First-principles data

amorphous oxide with a metal composition of In:Ga:Zn = 1:4:1, O atom (bonded to 2 In and 1 Ga; to 2 In, 1 Ga and 1 Zn without the defect; 2.20 Å from the defect) at interstitial H (charge -1; as a hydroxyl; nearest metals Zn at 2.3 Å, Ga at 2.3 Å, In at 2.5 Å, Ga at 2.8 Å and Ga at 3.0 Å); r²SCAN (remark: such values missed their lab check; a learned potential made the glass; metals trap two of the electrons, and in HSE06 such forms are almost never as stable as charge +1); ¹⁷O NMR quadrupolar coupling parameter C_Q: 4.81 MHz; quadrupole asymmetry parameter η: 0.10
interstitial O near the interface of amorphous HfO2 on amorphous InGaZnO4, 1.1 Å into the amorphous HfO2 from interface 2, bonded to 1 Hf + 1 O + 1 Zn at charge +2, bonded to 3 Hf at charge -2, Fermi level at the VBM of amorphous InGaZnO4, against O2 molecules; r²SCAN (remark: one site in one model; its depth differs with its charge; not checked against measurements); formation energy for a defect charge of +1: 0.83 eV
AlN(0001) with OH on three in four of the top Al atoms and H$_{2}$O on the rest, recoil ejection of Al(OH) from the surface, 12.62 eV of recoil energy imparted along the outward normal to the entire Al(OH) moiety, attached via 3 Al–N bonds with its Al lying 2.28 Å beneath the topmost atom, 1.00 nm² simulation cell, 0 K, single run; r2SCAN molecular dynamics (remark: may be off, as the trajectory didn't conserve energy well); vertical displacement of Al(OH) at 120.03 fs: 3.52 Å; vertical displacement of Al(OH) at 150.03 fs: 4.00 Å; vertical displacement of Al(OH) at 181.53 fs: 4.52 Å
RuH(PF$_{3}$)$_{2}$ adsorbed on Ru/Si-terminated CsCl-type RuSi(110) precovered with 12.3 Si per nm², lateral cell area: 0.97 nm²; rev-vdW-DF2 (remark: this method missed its lab check on clean surfaces; the surface itself rearranges); formation energy relative to Ru(s), HF(g), PH$_{3}$(g) and H$_{2}$(g): -5.43 eV; ΔΔE_ads vs. clean surface (positive = weaker binding): -0.46 eV
4H-silicon carbide (space group P6$_{3}$mc, No. 186), point defect Cr$_\text{C}$, 1 × 10²⁰ cm⁻³ neutral defects at C k sites of the 4H polytype, 2 unpaired electrons each, off-site Cr after relaxation (similar to a vacancy–interstitial pair), isotropic average; r2SCAN + T-matrix and Boltzmann transport (remark: this method missed its lab check; leaves out scattering by the defect's spin or reorientation); suppression of the phonon thermal conductivity at 300 K: 62 %; additional thermal resistivity at 300 K: 3.9 m K/kW
rutile TiO2 with 3 V for Ti and 1 Li for Ti in 16 formula units, lowest arrangement found, stress-free, space group P1, the ideal rutile cell's axes a ≤ b; PBEsol on r2SCAN+rVV10 geometries (remark: not checked against measurements); site-averaged aa component of the Li Born effective charge tensor: 1.26 e; bb component of the Born effective charge tensor averaged over Li sites: 1.26 e; mean cc component of the Born effective charge tensor of Li: 1.44 e; site-averaged aa component of the O Born effective charge tensor: -2.85 e; bb component of the Born effective charge tensor averaged over O sites: -2.85 e; mean cc component of the Born effective charge tensor of O: -3.38 e
amorphous-phase La$_{2}$O$_{3}$, reaction La-O + NH3 → La-NH2 + H-O of one molecule with one La-O bond, one typical site: 2.34 Å bond, attacked La with 7 O neighbors, leaving O with 4 La neighbors, angles to the bond 96°, 102° and 102°; r2SCAN on r2SCAN+rVV10 geometries (remark: barely checked against measurements; a learned potential made the glass; other bonds change too; probably about 0.2 eV too low, to judge by coupled cluster on molecules; the search is unsure in glasses with a metal; the attacked bond doesn't fully break; a higher saddle may lie on the way); transition-state energy relative to the gas-phase molecule and pristine glass: 1.54 eV
the reactant complex of the gas-phase protolysis Hf(N(CH3)2)3Cp + HCOOH → Hf(N(CH3)2)3(HCOO) + CpH, singlet; ωB97X-D3(BJ); Hf–C distance (bond broken in the reaction): 2.49 Å; Mayer bond order of the reaction's scissile Hf–C bond: 1.72; H–O distance (bond broken in the reaction): 1.07 Å; Mayer bond order of the reaction's scissile H–O bond: 0.74; Hf-O bond distance (bond that forms during the reaction): 3.97 Å; Hf-O Mayer bond order (bond formed by the reaction): 0.05
bixbyite scandium oxide, nearest-neighbor F$_\text{O}$–Zr$_\text{Sc}$ pair, charge 0, on the Sc site with 6 O at 2.08 to 2.16 Å, atom: Zr with 5 O at 2.05 to 2.24 Å and 1 F at 2.64 Å, part of the defect; HSE06 ΔSCF on r2SCAN geometries (remark: such values missed their lab check, which had only other elements); ΔE$_{B}$(Zr 3d) relative to Zr_Sc (q = +1): -2.16 eV
gas-phase ligand exchange CoCp2 + Al(CH3)3 → Co(CH3)Cp + Al(CH3)2Cp; PBE0-D3(BJ)//ωB97X-D3(BJ) (remark: not checked against measurements); enthalpy of TS 1 of 2 at 298 K relative to the separated reactants, quartet surface: 14.2 kJ mol⁻¹
hydroxylated α-cristobalite SiO$_{2}$(101) (single silanols, 4.9 OH/nm²), band of the symmetric N-C stretch of CH3 bonded to N (one mode per cell) at the reacting site before the step O-Hf(C5H5)(NMe2)(OH)* + H2O → O-Hf(C5H5)(OH)2* + HNMe2 (earlier: HfCp(NMe2)3 binds at O-H and loses NMe2 as HNMe2, then H2O replaces the grafted group's NMe2 with OH, releasing HNMe2), A$_{cell}$ = 1.6 nm²; r2SCAN+rVV10 (remark: such values missed their lab check in r2SCAN+rVV10); ω$_{harm}$: 965 1/cm; harmonic vibrational frequency upon H-to-D isotopic substitution: 836 1/cm
bismuth at the coincidence-lattice interface between the (001) faces of Mo and TiN, one solute per 0.79 nm² of interface, lattice-matched at 8:9 surface cells with a 45° twist, mismatch strain of -0.7% and -0.7% taken up by TiN; r²SCAN (remark: not checked against measurements; an idealized interface, with no sites tried inside the TiN); segregation energy at the most stable site, relative to a substitutional site in bulk Mo (negative = favorable segregation): -2.11 eV
two MoSSe layers sliding from AbA BcB to AbA CaC stacking, the top one Se-Mo-S and the bottom one S-Mo-Se from below, biaxial strain of +2%, stacking sequence read from the bottom up, capital letters denote anions; optB86b-vdW (remark: not checked against measurements; sensitive to the choice of valence shells); shear domain wall energy (Frenkel-Kontorova model): 0.860 eV/nm; tensile domain-wall energy per unit length in the FK model: 1.387 eV/nm; tensile domain wall width (Frenkel-Kontorova model): 5.96 nm
amorphous HfO2 on monolayer WSe2, Hf atom (bonded to 6 O at 1.97 to 2.29 Å; 3.3 Å from the defect's centre; 3.2 Å into the amorphous HfO2 from the interface) at an O vacancy with added F (charge +1; 0.5 Å into the amorphous HfO2 from the interface) in a stack; PBEsol ΔSCF on HSE06+D3(BJ) geometries (remark: atoms' shifts narrowly missed their lab check; one small model of the interface; includes a wider rearrangement of the stack; atoms move off their sites; the frozen core made Hf's shifts 21% too large in test molecules); Hf 4f binding energy shift relative to the average inside the defect-free amorphous HfO$_{2}$: -0.19 eV; ΔE$_{init}$(Hf 4f) relative to the mean binding energy inside defect-free a-HfO$_{2}$: -0.25 eV; ΔBE(Hf 4f), final-state component, w.r.t. avg. BE inside defect-free a-HfO$_{2}$: 0.06 eV
diamond cubic silicon, nearest-neighbor Sn$_\text{Si}$–C$_\text{i}$ pair, total magnetization (μB): 1 for q = +1, 0 for q = 0; HSE06 + one-dimensional multiphonon theory (remark: from an extrapolated curve; other routes probably dominate; such values missed their lab check badly, and real capture can be far faster); electron trapping cross-section at 300 K, direct multiphonon mechanism, trap charge +1 before capture: 1.5e-24 cm²; electron trapping cross-section at 450 K, direct multiphonon mechanism, trap charge +1 before capture: 7.2e-23 cm²; nonradiative electron capture coefficient at 300 K, direct multiphonon emission, for a center initially in charge state +1: 3.1e-17 cm³/s
amorphous In-Ga-Zn oxide (In:Ga:Zn = 4:1:1), Ga atom (bonded to 4 O at 1.80 to 1.96 Å), defect-free, quenched sample 6; LAK on r2SCAN geometries (remark: such values missed their lab check; a learned potential made the glass); ⁷¹Ga quadrupole coupling constant (C_Q): 27.9 MHz
(NH$_{2}$ + H)/GaN(10-10) (one Ga-NH$_{2}$ bond per top Ga, one N-H bond per top N), Cl atom (bonded to Mo; Cl-Mo 2.32 Å) of intact adsorbed MoO2Cl2, surface concentration Γ = 1.01 nm⁻²; HSE06 ΔSCF on r2SCAN+rVV10 geometries (remark: its lab check passed, but had no case like this); Cl 2p3/2 BE (vs. E$_{vac}$ of the adsorbate-free surface, one-point calibration to experiment): 202.66 eV
bare Al(111), ordered monolayer of the sulfonic acid C18H38O3S (R-SO3H → RSO3* + ½ H2, R = octadecyl), 4.15 molecules per nm², 2 per cell; r2SCAN+rVV10 on rev-vdW-DF2 geometries (remark: not checked against measurements); bare-surface work function Φ$_{0}$: 4.15 eV
bilayer of GaSe-type Ga2SeTe (Se-Ga-Ga-Te from the bottom) in AbbA CbbC stacking, bottom-up stacking notation, uppercase anions; optB86b-vdW (remark: not checked against measurements; sensitive to the choice of valence shells); energy difference from the AbbA BaaB stacking: -4.94 meV per unit cell; distance from the top atomic plane of the lower layer to the bottom atomic plane of the upper layer: 3.261 Å
chlorine grain-boundary diffusion along the CSL Σ5 (310)[001] symmetric tilt boundary in face-centred cubic copper; RPBE (remark: the same calculation in r2SCAN missed its lab check); activation energy for diffusion along [001] (including any defect formation energy): 0.93 eV; activation energy for diffusion along [1-30] (including any defect formation energy): 1.22 eV; minimum activation energy over directions, referenced to bulk diffusion: -0.31 eV; ΔQ + E$_{seg}$ for the direction of lowest activation energy, with ΔQ = Q$_{gb}$ − Q$_{bulk}$: -1.47 eV
the reaction AlCl4* → AlCl3* + Cl* on Al/Cu-terminated θ-CuAl2(101); harmonic transition-state theory on optB88-vdW//rev-vdW-DF2 (remark: the same calculation in rev-vdW-DF2 missed its lab check on barriers); log10(k$_{f}$/s⁻¹) at 200 °C: 11.1; log10(k$_{f}$/s⁻¹) at 300 °C: 11.3; log10(k$_{f}$/s⁻¹) at 400 °C: 11.4; common logarithm of the rate constant of the back reaction in s⁻¹ per site, at 300 °C and unit coverages: 6.7
single Ti atom adsorbed on Ta(110) at a biaxial strain of −3%; GGA-PBEsol (remark: the same calculation in r2SCAN+rVV10 missed its lab check on metal adatoms; functionals disagree on its spin); E$_{ad}$, free-atom reference (negative for exothermic adsorption): -5.313 eV
m-HfO$_{2}$(001) on a-SiO$_{2}$, Hf atom (bonded to 5 O at 1.96 to 2.40 Å; 1.8 Å from the defect's centre; 1.3 Å into the monoclinic HfO2 from the interface) at an O vacancy (charge -2; 2.5 Å into the monoclinic HfO2 from the interface) in a stack; PBEsol ΔSCF on HSE06 geometries (remark: atoms' shifts narrowly missed their lab check; one small model of the interface; the frozen core made Hf's shifts 21% too large in test molecules); defect-induced shift in the Hf 4f binding energy of the same atom: -2.15 eV; initial-state term of ΔE$_{B}$(Hf 4f) relative to the same atom in the defect-free model: -1.37 eV; core-hole screening contribution to the Hf 4f shift with respect to the same atom in the absence of the defect: -0.78 eV
amorphous-phase InGaZnO$_{4}$, reaction In-O + HBr → In-Br + H-O of one molecule with one In-O bond, at one 2.07 Å In–O bond chosen for a low-energy product, with the attacked In bonded to 6 O and the leaving O bonded to 1 Ga and 2 In at 98° and 159° to the bond; r2SCAN+rVV10 (remark: a learned potential made the glass; other bonds change too; the molecule falls apart with no barrier); zero-point energy correction to the reaction energy (relative to the free gas and the empty glass): 0.17 eV